DFT-PBEsol predicts that monoclinic BiVO4 (C2/c) has a calculated largest E_g near the Fermi energy of 2.052 eV and a calculated electronic gap between occupied and empty levels of 2.052 eV. DFT (LDA) predicts that Cl substituting for S (site 1 of 4) in 8H-ZnS (P63mc) (1 in 24) has a calculated largest E_g near the Fermi energy of 1.415 eV and a calculated electronic gap between occupied and empty levels of 0.000 eV. When undoped ZnS (8H, P63mc) is measured, the band gap is 3.83 eV. DFT-PBE gives P_S (site 2 of 4) in a sheet of Sn3S4Se2 (on 1 of 12 sublattice sites) (remark: doubtful) a calculated largest E_g near the Fermi energy of 0.629 eV. DFT-PBE gives ordered WSe0.25Te1.75 (#156) a calculated largest E_g near the Fermi energy of 0.529 eV and a calculated electronic gap between occupied and empty levels of 0.529 eV.